formula, space group, system, functional, remark, ¹³⁹La isotropic hyperfine coupling constant [MHz], b(¹³⁹La) (A∥ = a_iso + 2b) [MHz]
hexagonal La₂O₃, P3̄m1, "complex formed by N on the O site and Sr on the La site, charge +3, spin 1/2, on the O site with 4 La at a mean 2.39 Å, about C1 symmetry, nucleus: La with 6 O at 2.34 to 2.64 Å and 1 N at 3.29 Å, 3.29 Å from the atom with the most spin", DD-PBE0 on HSE06 geometries, the isotropic part lacks core polarization, 7.24, 1.85